Computed values

When an O atom (bonded to 1 In, 2 Ga and 1 Zn; 3.93 Å from the defect) at interstitial H (charge +1; as a hydroxyl; nearest metals Zn at 2.6 Å, In at 2.7 Å, In at 2.8 Å, Ga at 3.2 Å and Ga at 3.2 Å) in reduced-density amorphous InGaZnO4 (ρ = 5.53 g cm⁻³) is calculated with HSE06 on r2SCAN geometries (remark: such values missed their lab check; a learned potential made the glass; includes a lasting rearrangement of the glass), the NQCC C_Q for ¹⁷O is 2.47 MHz.